[transition-state theory on rev-vdW-DF2//r2SCAN+rVV10] hydroxylated α-cristobalite SiO2(101) surface with a single-silanol density of 4.9 OH/nm², etch step (*NH)(*O)2SiF + HF(g) → (*O)2SiF2···*NH2 (HF adding across the Si-N back bond; NH in place of one of the site's O neighbours), 1.63 nm² cell (remark: r2SCAN+rVV10 missed its lab check on barriers): log10 of the rate per vacant site in s⁻¹ for barrier crossing from the gas phase, 1 Torr and 25 °C = -6.4, log10 of the rate per vacant site in s⁻¹ for barrier crossing from the gas phase, 1 Torr and 250 °C = -2.7, log10 of the rate per vacant site in s⁻¹ for barrier crossing from the gas phase, 1 Torr and 600 °C = -0.6, log10 of the unimolecular rate constant in s⁻¹ at 25 °C, adsorbed state to transition state = -3.0, log10 of the unimolecular rate constant in s⁻¹ at 250 °C, adsorbed state to transition state = 3.6, log10 of the unimolecular rate constant in s⁻¹ at 600 °C, adsorbed state to transition state = 7.1
[transition-state theory on rev-vdW-DF2//r2SCAN+rVV10] Cl-passivated Si(001)-2×1, reaction BH3(g) + Cl* → BH2* + HCl(g) (exchange with a surface group; the two bonds swap partners) at a surface Ge atom next to Si, 2.36 nm² cell (remark: not checked against measurements): base-10 logarithm of the forward reaction rate (s⁻¹ per vacant site) for the gaseous reactant at 1 Torr and 400 °C = -7.1, base-10 logarithm of the forward reaction rate (s⁻¹ per vacant site) for the gaseous reactant at 1 Torr and 600 °C = -4.8, base-10 logarithm of the forward reaction rate (s⁻¹ per vacant site) for the gaseous reactant at 1 Torr and 800 °C = -3.3, base-10 logarithm of the forward reaction rate (s⁻¹ per vacant site) for the gaseous reactant at 1 Torr and 1000 °C = -2.3, common logarithm of the rate coefficient in s⁻¹ for reaction from the adsorbed state at T = 400 °C = 1.0
[transition-state theory on r2SCAN+rVV10] Si(100)-(2×1), with one F on each dimer atom, etch step F2(g) → F (on a further Si) + F (on its neighbour Ge and a further Si), with the surface's Ge-Si parted (the first reaction of F2 near the Si-Ge dimer bond of (*Ge)2(*GeF)SiF; Ge in place of three of the site's Si neighbours), 1.18 nm² cell (remark: this method missed its lab check on barriers; another bond may react more easily): log10 of the rate per vacant site in s⁻¹ for barrier crossing from the gas phase, 1 Torr and 25 °C = 5.0, log10 of the rate per vacant site in s⁻¹ for barrier crossing from the gas phase, 1 Torr and 250 °C = 4.3, log10 of the rate per vacant site in s⁻¹ for barrier crossing from the gas phase, 1 Torr and 600 °C = 4.1
[transition-state theory on rev-vdW-DF2//r2SCAN+rVV10] 4H-SiC(0001), with one F on each top Si atom, etch step (*C)3SiF + H(g) → (*C)2SiHF + *C• (H• breaking the Si-C back bond, from the Si side), 0.98 nm² cell (remark: r2SCAN+rVV10 missed its lab check on barriers; a higher saddle may lie on the way; a lower path may exist; on the hexagonally stacked one of this polytype's two terraces; semilocal DFT tends to lower or remove radicals' barriers): base-10 logarithm of the reaction rate in s⁻¹ per unoccupied site, starting from the gaseous reactant at 1 Torr and 25 °C = -10.1, base-10 logarithm of the reaction rate in s⁻¹ per unoccupied site, starting from the gaseous reactant at 1 Torr and 250 °C = -3.7, base-10 logarithm of the reaction rate in s⁻¹ per unoccupied site, starting from the gaseous reactant at 1 Torr and 600 °C = -0.3
[transition-state theory on r2SCAN+rVV10] H/Ge(100)-(2×1) with H-Ge-Ge-H dimers, etch step (*Ge)2(*GeH)GeF + HCl(g) → (*Ge)2GeClF + *GeH2 (HCl breaking the Ge-Ge dimer bond), 1.28 nm² cell (remark: this method missed its lab check on barriers): base-10 logarithm of the reaction rate in s⁻¹ per unoccupied site, starting from the gaseous reactant at 1 Torr and 25 °C = -13.7, base-10 logarithm of the reaction rate in s⁻¹ per unoccupied site, starting from the gaseous reactant at 1 Torr and 250 °C = -6.4, base-10 logarithm of the reaction rate in s⁻¹ per unoccupied site, starting from the gaseous reactant at 1 Torr and 600 °C = -2.3, common logarithm of the rate coefficient in s⁻¹ for crossing the barrier from the adsorbed state at 25 °C = -9.9, common logarithm of the rate coefficient in s⁻¹ for crossing the barrier from the adsorbed state at 250 °C = -0.2, common logarithm of the rate coefficient in s⁻¹ for crossing the barrier from the adsorbed state at 600 °C = 4.9